DFT results

Al<sub>2</sub>HfGe(0 0 1) (space group I4/mmm), outermost layer HfGe, subsurface 2 Al; r²SCAN; work function φ: 4.0 eV
sulvanite VCu<sub>3</sub>S<sub>4</sub> (space group P-43m), missing S atom; r²SCAN with HSE06 band edges (remark: further charges may be stable); (+/0) donor level above the valence band: 0.92 eV; (+/0) donor level below the conduction band: 1.11 eV
Ag2Zn3F8 (space group C2/m), Li on Zn's site, site 2a at 0 0 0; DD-RSH-CAM (remark: further charges may be stable); (0/-) acceptor level above the valence band: 2.83 eV; (0/-) acceptor level below the conduction band: 4.18 eV
4H-SiC, S incorporated on the C sublattice adjacent to N in an interstitial position; HSE06 (remark: N_i can rearrange into a lower defect); binding energy for p-type limit, E<sub>F</sub> = E<sub>v</sub> (positive if bound): -1.97 eV; binding energy for E<sub>F</sub> = E<sub>v</sub> + E<sub>g</sub>/2 (positive if bound): 0.68 eV; binding energy for n-type limit, E<sub>F</sub> = E<sub>c</sub> (positive if bound): 0.80 eV; binding energy for neutral defects (positive if bound): 1.56 eV
zinc-blende BAs, diffusion of interstitial He, neutral charge state; r²SCAN (remark: this method missed its lab check); three-dimensional diffusion barrier: 1.27 eV
ordered Mg<sub>0.2</sub>Cd<sub>0.8</sub>S(1 1 0) (space group I-4), outermost layer a half-occupied layer of S, subsurface Cd, S and Cd, from the bulk band edges; r²SCAN+rVV10; electron affinity χ: 5.0 eV
AlInZnO<sub>4</sub>(1 1 0) (space group Cmcm), outermost layer ZnAl, subsurface O; r²SCAN; isotropic surface stress f (tensile positive): -0.4 N/m
Sr<sub>4</sub>O<sub>4</sub>Se<sub>3</sub> (space group Pm), missing O atom, Wyck. 1a, frac. coords. 0.88 0 0.59; r²SCAN with HSE06 band edges (remark: further charges may be stable); unpaired electron number in the q = +1 state: 1; unpaired electron number in the q = 0 state: 0.00; unpaired electron number in the q = -2 state: 0.00; unpaired electron number in the q = -4 state: 0.00
Y2VO5 (space group C2/c); r²SCAN+U; shortest V–O distance: 1.76 Å; shortest Y–O distance: 2.19 Å
polar orthorhombic ZrO<sub>2</sub>, Na in an interstitial position; r²SCAN with HSE06 band edges (remark: further charges may be stable); E<sub>ZPL</sub> (hole capture, initial charge 0): 4.85 eV; lattice relaxation energy for hole capture by the 0 charge state: 0.98 eV; average phonon energy for hole capture in charge state 0: 61 meV; lower limit of the Huang-Rhys parameter for hole capture at q = 0: 16.2; classical barrier for nonradiative hole capture in charge state 0: 3.79 eV; emission peak energy for radiative hole capture in charge state 0: 3.87 eV
Ge<sub>7</sub>Si<sub>25</sub>(0 1 0) (space group P1), outermost layer Ge<sub>2</sub>Si<sub>6</sub>, subsurface Ge<sub>2</sub>Si<sub>6</sub> and GeSi<sub>7</sub>, from the bulk band edges; r²SCAN; electron affinity χ: 4.3 eV
RuRh<sub>2</sub>Ba<sub>3</sub>O<sub>9</sub>(01-12) (space group R3m), outermost layer 2 O, subsurface BaO; r²SCAN; work function φ: 4.3 eV
Gd<sub>0.75</sub>Bi<sub>1.25</sub>Sn<sub>2</sub>O<sub>7</sub> (space group Fd-3m), random solid solution; r²SCAN (remark: The cell didn't keep the structure that is given, since the atoms of one kind of site moved 0.27 Å together, so its values are those of a distorted form); alloy mixing energy E<sub>mix</sub>: -9.1 meV/atom; alloy interaction parameter: -0.214 eV per shared site; D<sub>calc</sub>: 8.10 g cm⁻³; relative excess volume V^E/V<sub>Vegard</sub>: 1.2 %
stillwellite-type BaBAsO<sub>5</sub>(21-30), outermost layer O (out of BaAsO), subsurface O, BaAs (out of Ba<sub>2</sub>BAs<sub>2</sub>O), O, O (out of BO<sub>2</sub>), O (out of BaAsO), O, BaBAs (out of Ba<sub>2</sub>BAs<sub>2</sub>O), BO (out of BO<sub>2</sub>), 2 O, O, O, O, O, BO (out of BO<sub>2</sub>) and BaAsO, from the bulk band edges; HSE06; VBM depth below vacuum: 8.0 eV
AlTi<sub>3</sub>O(1 3 0) (space group Cmcm), outermost layer Al, subsurface 3 Ti; r²SCAN; isotropic surface stress f (tensile positive): 2.2 N/m
BeGeSb2 (space group I-42d), (101) surface, ending in half a plane of Sb over Be, from the bulk band edges; r²SCAN+rVV10; electron affinity χ: 4.2 eV